rev-vdW-DF2 run on Zr_Ni in NiAl(100) (Al-terminated, site depth 4.3 Å) finished: height of the zirconium atom over the uppermost atoms of the pristine surface = -4.05 Å, deviation of the zirconium atom from the regular lattice position = 0.25 Å, nearest-neighbor Zr–Ni distance = 2.59 Å, nearest-neighbor Zr–Al distance = 2.72 Å, Bader charge on Zr = 0.80 e, maximum host-atom displacement = 0.61 Å